DFT results

Formula; Space group; Case; Theory; Remark; RMS atomic displacement from lattice sites [Å]; Largest principal strain against the perfect crystal at equal volume, in any cell, uncertain by up to 2 points [%]
RuAl; Pm-3m; randomly placed Al vacancies, 11.8 per 100 lattice sites, or 24% of the Al sites, begun with parallel moments; DFT (PBEsol); relaxed without spin; 0.27; 0.8